Calculated properties

Calculations on CO loss from adsorbed Ir(hfac)(CO)$_{2}$, Ir(hfac)(CO)$_{2}$* → Ir(hfac)(CO)* + CO*, on Ir(111) at an Zn precoverage of 15.5 nm⁻² (1.61 nm² cell, hfac: hexafluoroacetylacetonate) with optB88-vdW//rev-vdW-DF2 (remark: the same calculation in rev-vdW-DF2 missed its lab check on clean surfaces' barriers) yield a transition-state energy relative to the adsorbed reactant of 1.29 eV and an E$_{TS}$ relative to the gas-phase reactant of -0.04 eV.

With RPBE//rev-vdW-DF2, we obtain for CH$_{3}$CH$_{2}$OH* → CH$_{3}$CHOH* + H*, Rh(111), 2.5 Me-amd nm⁻² precoverage (1.57 nm² cell, Me-amd: N,N'-dimethylacetamidinate) (remark: the reactant is unbound in this method, so this means little) a transition-state energy relative to the adsorbed reactant of 1.08 eV.